According to HSE, BaSrSb$_2$ (P$\bar{6}$2m) has a theoretical band gap of 0.62 eV.

According to HSE, C$_3$H$_6$N$_8$O (P2$_1$/c) has a theoretical band gap of 4.35 eV.

According to HSE, Ca$_2$Sc$_2$Sn$_2$O (I4/mmm) has a theoretical band gap of 0.00 eV.

According to r²SCAN, BaGaTaO5 (C2/c) has a theoretical band gap of 3.96 eV.

At the HSE level, ZnTi$_3$N$_2$ (P6$_3$/mmc) shows a theoretical band gap of 0.00 eV.

According to HSE, K$_2$NaZnB$_5$O$_{10}$ (C2/c) has a theoretical band gap of 6.01 eV.

According to HSE, C$_{18}$H$_{19}$N (C2) has a theoretical band gap of 4.13 eV.

At the r²SCAN level, Sr2MgReN4 (P21/m) shows a theoretical band gap of 0.00 eV.

At the HSE level, C16H28Cl2F6P2Pd (P-1) shows a theoretical band gap of 3.99 eV.

According to HSE, CsPaB$_2$O$_6$ (Pmn2$_1$) has a theoretical band gap of 5.25 eV.

At the r²SCAN level, Rh$_4$Ir$_5$ (Immm) shows a theoretical band gap of 0.00 eV.

According to r²SCAN, NaLiGa3 (Cmcm) has a theoretical band gap of 0.00 eV.

According to HSE, tantalum(V) oxide (C2/m) has a theoretical band gap of 4.71 eV. As measured, Ta2O5 (phase not stated) has a band gap of 3.9 eV.

According to HSE, barium aluminum niobate (Fm$\bar{3}$m) has a theoretical band gap of 4.49 eV.

According to r2SCAN+U+rVV10, Tl$_3$CoCl$_6$ (Cmc2$_1$) has a theoretical band gap of 0.00 eV.

At the HSE level, BaGeS3 (P21/c) shows a theoretical band gap of 2.62 eV.

According to HSE, KUWO$_6$ (Imma) has a theoretical band gap of 2.53 eV.

According to HSE, C$_{18}$H$_{11}$ClN$_2$S (P$\bar{1}$) has a theoretical band gap of 3.57 eV.

At the HSE level, CdGaON (Pca2$_1$) shows a theoretical band gap of 1.65 eV.

According to HSE, Ba2Ir3O10 (C2/m) has a theoretical band gap of 0.67 eV.

At the r²SCAN level, Sc$_3$Pd$_5$ (Cmmm) shows a theoretical band gap of 0.00 eV.

According to HSE, SrMgI$_4$ (P2/m) has a theoretical band gap of 3.97 eV.

At the r²SCAN level, Mn$_{4}$YB$_{4}$ (P2/c, monoclinic) shows a theoretical band gap of 0.00 eV.

According to HSE, trilithium heptaphosphide (P2$_1$2$_1$2$_1$) has a theoretical band gap of 2.53 eV.

At the HSE level, W$_3$MoSe$_4$S$_4$ (P3m1) shows a theoretical band gap of 1.21 eV.

According to HSE, KAgReCl6 (P-31c) has a theoretical band gap of 2.87 eV.

According to HSE, Ba6AuP2N (P21/c) has a theoretical band gap of 0.00 eV.

According to HSE, Ti2NiOsSb2 (I-42d) has a theoretical band gap of 0.84 eV.

According to HSE, C$_2$H$_5$FeN$_2$O$_2$S (P2$_1$/c) has a theoretical band gap of 3.39 eV.

According to HSE, TmYO$_2$(OH)$_2$ (Pm) (remark: 4f levels left out) has a theoretical band gap of 5.76 eV.

At the HSE level, CoMnBr$_4$ (C2/m) shows a theoretical band gap of 3.20 eV.

According to HSE, HgCr4Se8 (F-43m) has a theoretical band gap of 0.00 eV.